First-principles data

InP (I-4m2), neutral Li interstitial, under +2% of biaxial strain in the (001) plane, 32-atom cell, In-rich / PET-OMAD-S (machine-learned potential) / formation energy: -0.88 eV
BiSbSe3 (R3m), freestanding sheet, 2L / DFT (r2SCAN) (remark: doubtful) / electron affinity: 4.90 eV